First-principles data

Task: estimate the r²SCAN result for Ni5Ir [P4/mmm, no. 123].
Answer: formation energy per atom 0.05 eV atom⁻¹

Q: What does PET-OMAD-S (machine-learned potential) give for beta-MoGe2?
A: The modulus of rigidity (Hill average) is 126.2 GPa, the Hill-averaged Young's modulus is 303.1 GPa, the single-crystal elastic constant C11 is 305.0 GPa, the single-crystal elastic constant C12 is 105.8 GPa, the single-crystal elastic constant C13 is 84.40 GPa and the single-crystal elastic constant C33 is 365.0 GPa.

Q: What does TM give for Fe5Ni7 [C2/m, no. 12]?
A: The density of electronic states g(E) within roughly 0.4 eV on either side of the Fermi level is 0.859 states/eV per atom, the spin polarisation of the electronic states near the Fermi level is -54.53 % and the maximum local spin moment is 2.678 Bohr magnetons.

Task: estimate the r²SCAN result for Ta5Os [P4/mmm, no. 123].
Answer: calculated density 17.52 g/cm³, average nearest-neighbor distance 2.809 Å, cell length a 3.225 Å, unit-cell parameter c 9.978 Å and avg. NN distance at the Os site (8 neighbors) 2.778 Å

Task: estimate the GGA-PBEsol result for MnPtPdCu [F-43m, no. 216] (remark: not the ground state).
Answer: magnetization M 1.08 μB/atom

Task: estimate the r²SCAN result for Na5BiO5 [C2/m, no. 12].
Answer: formation energy per atom -1.55 eV atom⁻¹

Task: estimate the r²SCAN result for Ba3SrZn3F14 [P31m, no. 157].
Answer: volume per atom 14.9 Å3/atom

Task: estimate the PBEsol+DMFT result for HfFePd6 [P4/mmm].
Answer: computed VBM–CBM gap 0.00 eV

Task: estimate the r²SCAN+D3(BJ) result for In2AlGaSe6 [R3m, no. 160] (+1.5% uniaxial strain along [11-20]).
Answer: cell length a 3.918 Å, unit-cell parameter c 57.15 Å, calculated density 5.196 g/cm³, average nearest-neighbor distance 2.487 Å, minimum first-shell distance around Ga 2.342 Å and first-shell Ga bond distance (max.) 2.501 Å

Task: estimate the HSE result for CrPt4Zn [P4/mmm, no. 123] (remark: not the ground state).
Answer: density of electronic states g(E) within roughly 0.2 eV on either side of the Fermi level 0.361 states/eV per atom, spin polarisation of the electronic states near the Fermi level 14.67 % and maximum local spin moment 3.238 Bohr magnetons

Q: What does GW (G0W0@HSE06) give for ZrPt2Se6 [C2/m, no. 12] (+2.4% biaxial strain in the (001) plane, other dimensions held)?
A: The computed minimum direct band gap is 1.490 eV.

Q: What does GGA-PBEsol give for MoFeIrSn [R3m, no. 160]?
A: The magnetization M is 0.00 μB/atom.

Q: What does HSE give for TaRuCoGa [F-43m, no. 216] (-2% biaxial strain in the (111) plane)?
A: The density of electronic states g(E) within roughly 0.2 eV on either side of the Fermi level is 0.244 states/eV per atom, the spin polarisation of the electronic states near the Fermi level is 99.39 % and the maximum local spin moment is 1.451 Bohr magnetons.

Task: estimate the HSE result for Cs2MgSi [Cmcm].
Answer: computed VBM–CBM gap 0.76 eV

Task: estimate the HSE12s result for MgCuSTe [P4/mmm, no. 123].
Answer: density of electronic states g(E) within roughly 0.2 eV on either side of the Fermi level 0.314 states/eV per atom and avg. Fermi velocity vF 5.559 10⁵ m/s

Task: estimate the GGA-PBEsol result for VNbSe2Te2 [P-6m2, no. 187].
Answer: magnetization M 0.16 μB/atom

Q: What does r²SCAN+rVV10 give for CrBrI2 [Ama2, no. 40] (remark: not the ground state)?
A: The formation energy per atom is -1.02 eV atom⁻¹.

Q: What does GGA-PBEsol give for Pt3Cu4 [R3m, no. 160] (at 1.5 GPa)?
A: The density of electronic states g(E) within roughly 0.2 eV on either side of the Fermi level is 0.497 states/eV per atom.

Q: What does BLYP give for La5Sn2O12 [C2/m] (remark: doubtful: it includes the strain energy of another functional's geometry)?
A: The formation energy per atom is -2.96 eV atom⁻¹.

Q: What does r²SCAN give for Cs2NaVClF5 [I4mm] (spins alternating (001) planes) (remark: doubtful: it includes the strain energy of another functional's geometry)?
A: The ΔE with respect to the FM-initialized state is -1.35 meV per V atom.

Q: What does WC give for Rb2SrCdSb2 [P-4m2]?
A: The hole eff. mass (directional harmonic avg.) is 0.693 mₑ.

Q: What does SCAN give for HfPd8 [I4/mmm, no. 139]?
A: The density of electronic states g(E) within roughly 0.2 eV on either side of the Fermi level is 0.909 states/eV per atom.

Task: estimate the MACE-MPA-0 (machine-learned potential) result for V4FeIr5 [P4/mmm, no. 123].
Answer: compression modulus 255 GPa

Q: What does evGW0@r²SCAN give for SrCu6F8 [R-3] (+2.25% biaxial strain in the (0001) plane, other dimensions held)?
A: The computed minimum direct band gap is 1.958 eV.

Task: estimate the r²SCAN result for HfZr3SnO10 [R3m, no. 160].
Answer: computed minimum direct band gap 3.690 eV

Q: What does HSE06+D3(BJ) give for HfZrSeTe5 [Pm, no. 6] (remark: doubtful: it includes the strain energy of another functional's geometry)?
A: The formation energy per atom is -0.87 eV atom⁻¹.

Q: What does HSE give for InAl3Se2Te4 [Imm2, no. 44] (remark: doubtful: it includes the strain energy of another functional's geometry)?
A: The formation energy per atom is -0.18 eV atom⁻¹.

Q: What does MACE-MPA-0 (machine-learned potential) give for VNi [P4/mmm, no. 123]?
A: The modulus of rigidity (Hill average) is 83.83 GPa, the Hill-averaged Young's modulus is 218.7 GPa, the single-crystal elastic constant C11 is 315.4 GPa, the single-crystal elastic constant C12 is 109.2 GPa, the single-crystal elastic constant C13 is 123.4 GPa and the single-crystal elastic constant C33 is 336.3 GPa.

Task: estimate the r²SCAN result for Mg3Y2Lu2Co2 [C2/m, no. 12] (C2/m order with 42% unlike pairs).
Answer: calculated density 5.750 g/cm³, average nearest-neighbor distance 2.728 Å, cell length a 16.22 Å, b lattice parameter 7.341 Å, unit-cell parameter c 7.424 Å and angle between the a and c axes of the conventional cell 110.1 degrees

Task: estimate the r²SCAN result for Mg2AgGaSeO3 [Cm, no. 8].
Answer: formation energy per atom -1.79 eV atom⁻¹

Q: What does PET-MAD-S 1.6 (machine-learned potential) give for RaAgSH [P4/nmm]?
A: The compression modulus is 44 GPa.

Task: estimate the GGA-PBEsol result for H6VO3F3 [R3m, no. 160].
Answer: cell length a 7.074 Å, unit-cell parameter c 8.460 Å, calculated density 2.201 g/cm³, average nearest-neighbor distance 1.202 Å, minimum first-shell distance around H 1.009 Å and first-shell H bond distance (max.) 1.009 Å